DFT results

- Al4NP3 (Amm2): MACE-MPA-0 (machine-learned potential) atomic volume 17.8 Å^3/atom
- cubic In₄Pd₄BiSb₃ (P4̄3m, #215): r2SCAN ΔHf -0.37 eV per atom
- trigonal SnSi₅ (P3m1, #156): LDA Voigt–Reuss–Hill shear modulus 52.53 GPa, Young's modulus E in the Hill approximation 130.2 GPa, C11 156.2 GPa, C12 51.04 GPa, C13 39.41 GPa, C33 177.2 GPa
- triclinic BaAg₂HfSeS₃ (P1, #1): rev-vdW-DF2 ΔHf -1.19 eV per atom
- monoclinic Zn₅NiO₆ (C2/m, #12), [100]–[010] shear strain: +4.5%: PET-OMat-S (machine-learned potential) lowest q = 0 optical phonon frequency ν_opt (minus sign if imaginary) 117.5 1/cm
- monoclinic Hf₂AsTe₂ (C2/m, #12): r2SCAN+D3(BJ) DOS within ~0.4 eV of EF 0.303 states/eV per atom, largest normal-mode wavenumber at the simulation cell's Brillouin-zone center 233.4 1/cm
- ZrTaNiSi3 (Amm2): r2SCAN DOS within ~0.2 eV of EF 0.492 states/eV per atom
- rhombohedral ScSiSe₃ (R3̄, #148): r2SCAN+D3(BJ) lattice parameter a 6.482 Å, cell length c 19.93 Å, density 4.257 g/cc, avg. NN distance rNN 2.366 Å, mean Si–neighbor distance (4 nearest neighbors) 2.273 Å